{"formula": "ilmenite-type ZnGeO3", "sg": "R-3", "case": "+4.5% shear strain between [1-100] and [0001]", "xc": "DFT (r2SCAN)", "total energy per atom referenced to zero strain [meV/atom]": 2.072, "shear stress σ_s [GPa]": 1.552}
{"formula": "trigonal HfZrTaS6", "sg": "No. 156", "xc": "HSE06+D3(BJ)", "remark": "doubtful: it includes the strain energy of another functional's geometry", "E_form [eV atom⁻¹]": -1.59}
{"formula": "As5P", "case": "freestanding sheet, +3% biaxial strain in its plane", "xc": "MACE-MPA-0 (machine-learned potential)", "total energy per atom referenced to zero strain [meV/atom]": 14.55, "average in-plane stress (tensile positive) [N/m]": 1.700}
{"formula": "ZrV2WN2", "sg": "I-4m2", "xc": "hybrid DFT (HSE06)", "average DOS within approximately ±0.4 eV of the Fermi level [states/eV per atom]": 0.358}
{"formula": "Cu2CdSnTe4", "sg": "I-42m", "xc": "DFT (r2SCAN)", "lattice parameter along the a axis [Å]": 6.256, "c [Å]": 12.37, "D_calc [g/cc]": 5.958, "average nearest-neighbor distance [Å]": 2.645, "experiment": "a = 6.198, c = 12.256 Å (stannite, 300 K), density = 6.1318 g/cm³ (tetragonal, calculated from lattice parameters, X-ray diffraction)"}
{"formula": "Ba2HgSbBi", "sg": "Cmc21", "case": "+0.75% biaxial strain in the (001) plane", "xc": "SevenNet-l3i5 (machine-learned potential)", "cell volume per atom [Å^3/atom]": 41.1}
{"formula": "monoclinic TaNbCN", "sg": "No. 11", "xc": "DFT (r2SCAN)", "D_calc [g/cc]": 11.25, "average nearest-neighbor distance [Å]": 2.185}
{"formula": "rhombohedral Nb2PtCo3", "sg": "No. 166", "case": "-1% uniaxial strain along [1-100]", "xc": "DFT (r2SCAN)", "average DOS within approximately ±0.2 eV of the Fermi level [states/eV per atom]": 1.352, "total energy per atom referenced to zero strain [meV/atom]": 1.403, "axial stress under uniaxial loading (tensile positive) [GPa]": -3.350}